Relaxed structures from a DFT study of the reaction Rh(cod)(Cp)* + O* → Rh(Cp)* + cyclo[CH(O)CH2CH2CHCHCH2CH2CH]* on Rh(211) precovered with 7.9 O per nm²

They can include metastable forms and reference structures, such as a clean host or a free molecule. Learned potentials proposed many of the starting structures, and made any amorphous part.

A slab (O14Rh120), relaxed in rev-vdW-DF2 with the first 60 atoms held:
134
Lattice="13.4753 0 0 -2.6951 13.2031 0 0 0 27.5" pbc="T T F"
Rh 6.738 0 6
Rh -0.27 1.32 6
Rh 6.199 2.641 6
Rh -0.808 3.961 6
Rh 5.66 5.281 6
Rh -1.347 6.601 6
Rh 5.121 7.922 6
Rh -1.887 9.242 6
Rh 4.582 10.562 6
Rh -2.426 11.883 6
Rh 2.156 0.44 6.778
Rh 8.624 1.76 6.778
Rh 1.617 3.081 6.778
Rh 8.085 4.401 6.778
Rh 1.078 5.721 6.778
Rh 7.546 7.042 6.778
Rh 0.539 8.362 6.778
Rh 7.007 9.682 6.778
Rh 0 11.002 6.778
Rh 6.468 12.323 6.778
Rh 11.05 0.88 7.556
Rh 4.043 2.2 7.556
Rh 10.511 3.521 7.556
Rh 3.504 4.841 7.556
Rh 9.972 6.161 7.556
Rh 2.965 7.482 7.556
Rh 9.433 8.802 7.556
Rh 2.426 10.122 7.556
Rh 8.894 11.443 7.556
Rh 1.887 12.763 7.556
Rh 0 0 8.334
Rh 6.468 1.32 8.334
Rh -0.539 2.641 8.334
Rh 5.929 3.961 8.334
Rh -1.078 5.281 8.334
Rh 5.39 6.601 8.334
Rh -1.617 7.922 8.334
Rh 4.851 9.242 8.334
Rh -2.156 10.562 8.334
Rh 4.312 11.883 8.334
Rh 8.894 0.44 9.112
Rh 1.887 1.76 9.112
Rh 8.355 3.081 9.112
Rh 1.347 4.401 9.112
Rh 7.816 5.721 9.112
Rh 0.808 7.042 9.112
Rh 7.277 8.362 9.112
Rh 0.27 9.682 9.112
Rh 6.738 11.002 9.112
Rh -0.269 12.323 9.112
Rh 4.312 0.88 9.89
Rh 10.78 2.2 9.89
Rh 3.773 3.521 9.89
Rh 10.241 4.841 9.89
Rh 3.234 6.161 9.89
Rh 9.702 7.482 9.89
Rh 2.695 8.802 9.89
Rh 9.163 10.122 9.89
Rh 2.156 11.443 9.89
Rh 8.624 12.763 9.89
Rh 13.189 1.313 10.638
Rh 12.665 3.953 10.612
Rh -1.339 6.595 10.622
Rh 5.116 7.918 10.645
Rh 11.579 9.238 10.641
Rh 4.566 10.566 10.639
Rh 6.722 -0.001 10.664
Rh 6.173 2.656 10.665
Rh 5.649 5.275 10.664
Rh 11.034 11.852 10.662
Rh 2.124 0.423 11.394
Rh 8.601 1.769 11.397
Rh 1.603 3.071 11.413
Rh 1.072 5.711 11.411
Rh 7.528 7.05 11.417
Rh 0.551 8.366 11.379
Rh 6.992 9.681 11.417
Rh -0.033 10.973 11.445
Rh 6.452 12.321 11.406
Rh 8.076 4.413 11.468
Rh 11.02 0.891 12.192
Rh 4.028 2.194 12.215
Rh 10.521 3.515 12.18
Rh 3.492 4.864 12.177
Rh 9.996 6.174 12.166
Rh 2.962 7.486 12.217
Rh 9.424 8.792 12.177
Rh 2.425 10.125 12.199
Rh 8.867 11.467 12.184
Rh 1.854 12.754 12.175
Rh -1.584 7.863 12.947
Rh 4.811 9.251 12.932
Rh 6.405 1.314 13.004
Rh 12.922 2.617 12.968
Rh 12.401 5.224 12.966
Rh 5.33 6.586 13.024
Rh 4.22 11.869 13.049
Rh 10.776 13.178 12.968
Rh 5.991 3.978 13.051
Rh 11.3 10.512 13.127
Rh 1.885 1.722 13.698
Rh 1.248 4.348 13.724
Rh 0.802 6.964 13.721
Rh -0.355 12.326 13.685
Rh 8.89 0.447 13.846
Rh 8.426 3.136 13.838
Rh 7.888 5.772 13.834
Rh 7.207 8.407 13.85
Rh 0.287 9.681 13.839
Rh 6.709 11.041 13.773
Rh 4.208 0.89 14.532
Rh 10.41 4.926 14.5
Rh 8.747 12.805 14.523
O 7.481 1.61 14.625
Rh 3.712 3.495 14.587
Rh 9.935 7.702 14.632
O -0.537 8.029 14.632
Rh 2.808 8.839 14.633
Rh 9.022 10.238 14.553
Rh 2.102 11.505 14.585
Rh 10.989 2.218 14.678
Rh 3.139 6.138 14.696
O 6.408 6.792 14.651
O 5.281 12.073 14.685
O 5.545 3.626 14.889
O 10.759 9.518 14.875
O 7.255 9.826 15.278
O 2.266 4.504 15.409
O 9.139 6.151 15.412
O 9.665 3.364 15.452
O 3.903 7.621 15.533
O 1.454 9.899 15.5
O 11.832 0.924 15.762
O 2.167 12.96 15.829
